Calculated properties

We ran r²SCAN+rVV10 on Cu2KCl4 (No. 70) and found that its total magnetic moment per atom is 0.14 μB/atom.

When GaRu6V5 (No. 65) is calculated with r²SCAN, the total magnetic moment per atom is 0.25 μB/atom.

When Li3NiAsO7C (No. 11) is calculated with r²SCAN+U, the total magnetic moment per atom is 0.00 μB/atom.

When PaNaBrCl4 (No. 12) is calculated with r²SCAN+rVV10, the total magnetic moment per atom is 0.00 μB/atom.